DD-PBE0 on HSE06 geometries predicts that a C dopant on an O site complexed with an Al dopant on a Hf site in HfZrO₄ in #7 (spin-1/2 center of approximate C1 symmetry in the 0 charge state, on the O site bonded to 2 Hf and 1 Zr (mean bond length 2.11 Å), polar o-phase, Hf and Zr ordered on alternate (001) planes) has a net spin on all the Al atoms of 0.01 electrons, a net spin on all the C atoms of 0.75 electrons, a net spin on all the Hf atoms of 0.02 electrons, a net spin on all the O atoms of 0.20 electrons and a net spin on all the Zr atoms of 0.02 electrons.
LAK on r2SCAN geometries gives an O atom (bonded to 2 In and 1 Ga; 2.95 Å from the defect) at an O vacancy holding two H (charge +2; as one H on metal and a hydroxyl; the missing O was bonded to 3 In and 1 Zn; nearest metals In at 2.1 Å, In at 2.2 Å, Zn at 2.7 Å, In at 2.7 Å and Zn at 2.9 Å) in amorphous indium gallium zinc oxide with an atomic ratio of In:Ga:Zn = 3:1:1 (remark: such values missed their lab check; a learned potential made the glass; the sign means little, as η is near 1) a quadrupole coupling C_Q of ¹⁷O of -3.49 MHz.